First-principles data

S diffusion along the Σ5(310)[001] STGB in fcc Rh by RPBE (remark: the same calculation in r2SCAN missed its lab check) → energy difference between substitutional S and the most stable state of S there 0.40 eV, excess energy of the S_Rh–V_Rh defect complex over the most favorable S state there 0.92 eV, relative energy of the S interstitial or interstitialcy, referenced to the most stable S state there 0.00 eV
monoclinic hafnium oxide, Ca_Hf-W_Hf pair, charge 0, atom: Ca with 7 O at 2.19 to 2.42 Å, part of the defect by r2SCAN ΔSCF (remark: such values missed their lab check, which had only other elements) → Ca 2p XPS chemical shift vs. Ca on the Hf site (q = -2) 0.65 eV, initial-state component of the Ca 2p XPS chemical shift, referenced to calcium substituting for hafnium in the -2 charge state 0.65 eV, final-state relaxation contribution to the Ca 2p BE shift (reference: Ca on the Hf sublattice at charge -2) 0.00 eV
trigonal Nb2N (diniobium nitride) (P-31m), F interstitial migration by r2SCAN (remark: not checked against measurements; one hop wasn't confirmed by a DFT saddle, so a barrier may be higher) → E_m in the (001) plane (w/o ZPE) 0.66 eV, migration energy E_m within the (001) plane including zero-point energy 0.61 eV
polar orthorhombic Hf0.5Zr0.5O2 (space group Pca2_1) with 6.25% of the cations replaced by Y and 3.12% of the anions replaced by H, stress-free, one quasi-random Hf15Zr15Y2O62H2 cell by r2SCAN+rVV10 (remark: not checked against measurements) → lattice constant a 5.258 Å, cell parameter b 5.053 Å, cell parameter c 5.084 Å
chlorine-on-oxygen substitutional defect in amorphous indium-gallium-zinc oxide (In:Ga:Zn molar ratio of 1:4:1) by HISS (remark: a learned potential made the glass; not checked against measurements; some of its traps are shallow in r2SCAN, and may ionise in a larger cell) → transition energy E(+1/-1), standard deviation over sites 0.28 eV
interstitial H near the Ge(001)/SiO2 interface, 7.2 Å into the Ge from interface 2, bonded to 2 Ge at charge +1, bonded to 1 Ge at charge -1 by r2SCAN (remark: one site in one model; the same calculation in HSE06 missed its lab check) → Fermi energy relative to the Ge VBM at which charge states +1 and -1 are equally stable 0.19 eV
MoBr4 + Al(CH3)3 → Mo(CH3)Br3 + Al(CH3)2Br (gas-phase ligand exchange) by ωB97X-D3(BJ) → Mo–Br bond distance (reacting bond, first reactant) 2.36 Å, Mayer's bond order for the reacting molybdenum-bromine bond in the first-listed reactant 1.17, q_Hirshfeld(Mo) in the first reactant 0.49 e, bond distance d(Al–C) (reactant 2, reacting bond) 1.96 Å, Mayer bond order (MBO) of the reactive Al–C bond in the second reactant 1.05, aluminum partial charge in reactant 2 (Hirshfeld scheme) 0.59 e
wurtzite ZnO (P63mc), Cu on Zn's site next to a vacancy of O, net spin 0 μB at charge +1 and 1 μB at charge 0 by HISS (remark: a lower electronic state was found; one charge is never the lowest (negative U); one vibration describes it poorly; the carrier changes its orbital on the way; such barriers missed their lab check, and real ones can be far lower) → classical hole trapping barrier from configuration-coordinate potential energy curves, defect charge 0 before capture 0.00 eV